Calculated properties

Al6Co4NiRh (space group #44), +1% strain along [001], no Poisson relaxation by HSE12s => total magnetic moment per atom 0.4 μ_B/atom
Cr4InTe8 (space group #216), parallel spins by MS-PBEl => near-Fermi-level density of states (DOS, window half-width ≈ 0.4 eV) 0.311 states/eV per atom, degree of spin polarisation around E_F 32.65 %, maximum atom-resolved spin moment 3.161 μB
YSc2Al2N5 (space group C2/m), +0.5% biaxial strain in the (001) plane by r²SCAN => harmonic average of the effective mass of holes over crystal directions 0.480 m_e, E_strained − E_unstrained 0.723 meV atom⁻¹, mean in-plane normal stress in the tension-positive convention 2.411 GPa
Ag2CdSe2SiTe2 (space group #42) by HSE => formation enthalpy -0.4 eV per atom
Pt2Se6Ti (space group #12) by r2SCAN+rVV10 => formation enthalpy -0.7 eV per atom
BiS2 (space group #12) by r2SCAN+D3(BJ) => formation enthalpy -0.4 eV per atom
Mg2TiSiN4 (space group Pmn21) by HSE06+BSE => binding energy of the lowest zero-momentum exciton 0.593 eV, 589 nm refractive index with excitonic contributions included 2.406
As2PbSb2SnZn2 (space group #42) by GGA-PBEsol => near-Fermi-level density of states (DOS, window half-width ≈ 0.4 eV) 0.175 states/eV per atom, ΔE vs. C2 order 0.475 meV atom⁻¹